According to DFT (r2SCAN), a V(Ge)-O(i) pair in zinc-blende SiGe in F-43m (an ordered alloy, charge 0, C2v symmetry, atom: the defect's O, with 2 Si as neighbours) has a bond angle Si-O-Si of 153 degrees.